First-principles data

| formula | space group | system | functional | remark | ionization potential [eV] |
|---|---|---|---|---|---|
| tetragonal Gd2Mo3O12 (gadolinium molybdenum oxide) | P-421m, No. 113 | (001) face, top layer O, then Mo, from the bulk band edges | r²SCAN | - | 9.1 |
| orthorhombic TiCr2La2BaO9 | Cmmm, No. 65 | (110) face, top layer CrO2, then La, from the bulk band edges | HSE06 | - | 5.8 |
| monoclinic MoCaSiO5 | C2/c, No. 15 | (100) face, top layer O, then O and CaMoSiO, from the bulk band edges | r²SCAN+U | - | 5.3 |
| tetragonal Ba3SiO5 | I4/mcm, No. 140 | (100) face, top layer Ba, then 2 O, from the bulk band edges | HSE06 | - | 4.0 |
| cubic V2HfO7 | Pa-3, No. 205 | (100) face, top layer O, then V, from the bulk band edges | HSE06 | - | 10.1 |
| Na3POS3 | Cmc21 | (100) surface, ending in Na over S, from the bulk band edges | r²SCAN | - | 5.5 |
| Na2S2O7 | P-1 | (100) surface, ending in half a plane of O over half a plane of O and O, from the bulk band edges | r²SCAN | - | 8.7 |
| orthorhombic Ba3BPS7 | Pnma, No. 62 | (102) face, top layer 2 S, then Ba2S2, from the bulk band edges | r²SCAN+rVV10 | - | 5.0 |
| ordered inverse spinel TiMg2O4 | - | (110) face, top layer half a plane of Mg, then MgTiO3, from the bulk band edges | r²SCAN | - | 6.6 |
| tetragonal ordered BeSn0.5Si0.5P2 | I-4, No. 82 | (110) face, top layer P, then BeSi, from the bulk band edges | HSE06 | - | 5.9 |
| LiAlSi | F-43m | (100) surface, ending in half a plane of Si over LiAl, from the bulk band edges | HSE06 | - | 4.9 |
| orthorhombic SrMg2NiF8 (strontium magnesium nickel fluoride) | Cmmm, No. 65 | (110) face, top layer half a plane of Mg, then F, from the bulk band edges | r²SCAN+U | - | 7.8 |
| rhombohedral Sb2Te3 | - | (01-111) face, top layer Te (out of SbTe), then Sb (out of SbTe) and Te, from the bulk band edges | HSE06 | - | 4.6 |
| triclinic Li6Nb2O7 (lithium niobium oxide) | P-1, No. 2 | (001) face, top layer Li, then O, from the bulk band edges | r²SCAN | The ionisation energy lies outside the usual range, so it may be wrong | 1.7 |
| tetragonal MgSnSb2 (magnesium tin antimonide) | I-42d, No. 122 | (001) face, top layer half a plane of Sb, then MgSn, from the bulk band edges | HSE06 | - | 5.1 |
| Ca2ScRuO6 | P21/c | (10-1) surface, ending in O over O and O, from the bulk band edges | r²SCAN | - | 5.5 |
| cubic Nb4AlTe4Se4 | F-43m, No. 216 | (311) face, top layer Nb, then Se, Se (out of TeSe2) and Nb, from the bulk band edges | HSE06 | - | 4.6 |
| AgAsS | Pnma | (010) surface, ending in half a plane of AgAsS over AgAsS, from the bulk band edges | r²SCAN | - | 4.7 |
| NbIrS4 | Pmn21 | (013) surface, ending in S over S (out of IrS2), half a plane of S, Nb (out of Nb2S), S, IrS, NbS and S, from the bulk band edges | r²SCAN+rVV10 | - | 6.0 |
| ruarsite (RuAsS) | - | (010) face, top layer AsS, then 2 Ru, from the bulk band edges | r²SCAN | - | 5.4 |
| orthorhombic SrRh2O4 (strontium rhodium oxide) | Pmmn, No. 59 | (011) face, top layer half a plane of O, then Sr, from the bulk band edges | r²SCAN | - | 4.5 |
| orthorhombic MgHg2Se3 (magnesium mercury selenide) | Imm2, No. 44 | (010) face, top layer HgSe, then MgSe, from the bulk band edges | HSE06 | - | 6.3 |
| švenekite (CaH4As2O8) | - | (1-10) face, top layer H, then O, from the bulk band edges | r²SCAN | - | 7.8 |
| orthorhombic ZnInAlO4 (zinc indium aluminum oxide) | Cmcm, No. 63 | (110) face, top layer ZnAl, then O, from the bulk band edges | HSE06 | - | 7.1 |